First-principles data

tetragonal Cs₂CuMnI₆ (No. 139) was studied in SevenNet-0 (machine-learned potential), where its formation energy equals -0.94 eV/atom. Hf2C (R-3m) was studied in r²SCAN, where its formation energy equals -0.80 eV/atom. Within GGA-PBEsol, tetragonal Mg₅ZnGa₄ (No. 123) is found to have a formation energy of -0.11 eV/atom. A sheet of In2Sb4Se4Te5 (Cm) (1 layer) was studied in SevenNet-0 (machine-learned potential) (remark: doubtful: it includes the strain energy of another functional's geometry), where its formation energy equals -0.26 eV/atom.